| formula | symmetry | system | functional | result |
|---|---|---|---|---|
| Sc2CoAgC | P4/mmm | - | r2SCAN | plasma frequency 2.91 eV; rms Fermi velocity 3.80 ×10⁵ m/s; resistivity times mean free path 24.1 ×10⁻¹⁶ Ω m²; lowest plasma frequency 2.83 eV; highest plasma frequency 2.94 eV; resistivity times mean free path along best axis 24.0 ×10⁻¹⁶ Ω m² |
| LaCo2 | P6/mmm | - | r2SCAN | absorption of a small sphere in water (400 to 700 nm) 11 μm²/μm³; absorption of a small sphere in water (700 to 1350 nm) 3.6 μm²/μm³ |
| Pt2HfAl | P6_3/mmc | - | r2SCAN | nearest neighbours (Pt–Al) 2.57 Å; nearest neighbours (Pt–Hf) 2.83 Å |
| InCrF6 | R-3 | - | r²SCAN+U | hole mass (in the ab plane) 11 m_e; hole mass (along c) 7.3 m_e |
| Ba5In2Sn | I4/mcm | - | r2SCAN | magnetisation 0.054 T; spin polarisation at Fermi level 56 % |
| TiNbCP | P-6m2 | - | r2SCAN | plasma frequency 2.39 eV; rms Fermi velocity 3.51 ×10⁵ m/s; resistivity times mean free path 33.9 ×10⁻¹⁶ Ω m²; lowest plasma frequency 2.08 eV; highest plasma frequency 2.52 eV; resistivity times mean free path along best axis 29.5 ×10⁻¹⁶ Ω m² |
| Tm5Re2O12 | C2/m | - | r2SCAN | net moment without 4f moments 1 μB per formula unit; magnetisation without 4f moments 0.049 T |
| Rb3K2NpO6 | C2/m | - | r²SCAN shifted to the HSE06 gap + SOC | refractive index at long wavelengths 1.79; electronic permittivity 3.22; refractive index at 589 nm 1.84; birefringence at long wavelengths 0.017; birefringence at 589 nm 0.020; Abbe number 22 |
| MgCo2Ga | P4/mmm | - | r2SCAN | reflectance (450 nm) 50 %; reflectance (550 nm) 54 %; reflectance (633 nm) 57 %; reflectance (650 nm) 57 % |
| ordered K0.5Na0.5PbAs | P3m1 | - | HSE06 | calculated band gap 0.55 eV |
| RuZn3 | I4/mmm | - | r2SCAN | reflectance (450 nm) 41 %; reflectance (550 nm) 46 %; reflectance (633 nm) 48 %; reflectance (650 nm) 49 % |
| TlAgMoO4 | P2_1/m | - | HSE06 | calculated band gap 3.59 eV |
| Mn5SnO12 | C2/m | - | r²SCAN+U+rVV10 | electron mass within layers 1.2 m_e; electron density of states mass 1.4 m_e; effective density of conduction states at 300 K 4.3e+19 per cm³; distance to the next conduction band of its spin 0.14 eV; distance to the conduction bottom of the other spin 0.88 eV; hole mass 4.6 m_e |
| C12H12CuN2O6 | Cc | - | r²SCAN+rVV10 | electron mass (along a) 35 m_e |
| V2CrPd | P4/mmm | - | r2SCAN | volume 13.7 Å³/atom |
| Sr3Mg4In4 | Immm | - | r2SCAN | reflectance (450 nm) 65 %; reflectance (550 nm) 66 %; reflectance (633 nm) 59 %; reflectance (650 nm) 58 % |
| C8H14B2F8N2 | P2_1/c | - | r²SCAN+rVV10 | mean electron effective mass 19.00 m_e |
| Ag3NbI2F6 | C2/m | - | r2SCAN | distance to the next valence band 0.26 eV |
| NaZn(SO4)F | C2/c | - | r²SCAN shifted to the HSE06 gap | refractive index at 589 nm (at 8° from a) 1.59; refractive index at 589 nm (nearly perpendicular to the ab plane) 1.60; refractive index at 589 nm (along b) 1.60 |
| CrGeS3 | P2_1/m | - | r²SCAN+rVV10 | net magnetic moment 0.00 μB/atom |
| TiNi6Ge | P4/mmm | - | r2SCAN | unscreened plasma energy of free electrons 2.29 eV; least unscreened plasma energy over polarisations 2.22 eV; lowest plasmon 16.21 eV; plasmonic quality −ε1/ε2 at 633 nm 0.32; sunlight absorbed by an opaque piece 35 %; daylight through a 10 nm film 15 % |
| AgInSeS | Cc | - | r²SCAN+rVV10 shifted to the HSE06 gap | refractive index at long wavelengths 2.62; electronic permittivity 6.85; refractive index at 589 nm 2.79; birefringence at long wavelengths 0.063; birefringence at 589 nm 0.135; onset of direct absorption at 1 per μm 1.33 eV |
| Nb6Mo5Ru | Immm | - | r2SCAN | unscreened plasma energy of free electrons 6.49 eV; least unscreened plasma energy over polarisations 6.30 eV; lowest plasmon 10.90 eV; plasmonic quality −ε1/ε2 at 633 nm 0.14; sunlight absorbed by an opaque piece 33 %; daylight through a 10 nm film 17 % |
| ZrSnBi | P4/nmm | 119Sn Mössbauer parameters | r²SCAN+rVV10 | isomer shift against CaSnO3 or SnO2 (Sn) 1.86 mm/s; quadrupole splitting (Sn) 1.69 mm/s; field gradient Vzz (Sn) -20.3 ×10²¹ V/m²; field gradient's asymmetry (Sn) 0.00 |